DFT results

Within r²SCAN+rVV10 with HSE06 band edges, a MgTe2O5 (110) (Pbcn)/Te (10-10) (P3_121) stack is found to have a valence-band edge of the film above that of the substrate of -1.17 eV and a conduction-band edge of the film above that of the substrate of 1.69 eV. Im-3m Ta(110) on Fd-3m Co3O4(110) was studied in r²SCAN+rVV10 (remark: this method failed a lab check: work of separation), where its interfacial work of separation equals 4.57 J/m². a Li3NbO4 (100) (I-43m)/ZrOS (100) (P2_13) stack was studied in r²SCAN+rVV10 with HSE06 band edges, where its valence-band edge of the film above that of the substrate equals -1.91 eV and its conduction-band edge of the film above that of the substrate equals 0.09 eV. Fm-3m Th(111) on P-3m1 HfS2(0001) was studied in r²SCAN+rVV10 (remark: this method failed a lab check: work of separation), where its interfacial work of separation equals 2.00 J/m². R-3m MgCN2(01-12) on R-3m RbHoSe2(10-11) was studied in r²SCAN+rVV10 with HSE06 band edges (remark: 4f levels left out), where its valence-band edge of the film above that of the substrate equals -0.54 eV and its conduction-band edge of the film above that of the substrate equals 1.92 eV. FePt (001) (P4/mmm)/Li3TaO4 (001) (C2/c) was studied in r²SCAN+rVV10 with HSE06 band edges (remark: this method failed a lab check: a barrier's change between two metals on one substrate), where its Ec − EF at the interface equals 1.77 eV and its EF − Ev at the interface equals 4.38 eV. F-43m BeTe(110) on P-4m2 Ga2AsP(112) [zincblende (110)], fit 2 was studied in r²SCAN+rVV10 with HSE06 band edges (remark: not checked against measurements), where its valence-band edge of the film above that of the substrate equals -0.07 eV and its conduction-band edge of the film above that of the substrate equals 0.55 eV. Within r²SCAN+rVV10, Pd7Se4 (100) (P2_12_12)/BiO2 (100) (C2/c) (remark: this method failed a lab check: work of separation) is found to have an interfacial work of separation of 1.02 J/m². Sb3Sr on amorphous HfSiO4 was studied in r²SCAN with HSE06 band edges (remark: a learned potential made the glass; doubtful), where its EF − Ev at the interface equals 4.938 eV. KI (100) (Fm-3m)/MgGeP2 (100) (I-42d) was studied in r²SCAN+rVV10, where its interfacial work of separation equals 0.29 J/m², its minimum interfacial distance equals 2.87 angstrom and its potential step due to the interface dipole equals -1.50 eV. Within r²SCAN+rVV10, Li2PdO2 (001) (Immm)/BaMg2Bi2 (10-11) (P-3m1) is found to have an interfacial work of separation of 0.72 J/m², a minimum interfacial distance of 2.03 angstrom and a potential step due to the interface dipole of -1.14 eV. Within r²SCAN+rVV10, Si3N4 (0001) (P6_3/m)/NiBr2 (0001) (R-3m) is found to have an interfacial work of separation of 0.31 J/m², a minimum interfacial distance of 3.27 angstrom and a potential step due to the interface dipole of 0.54 eV.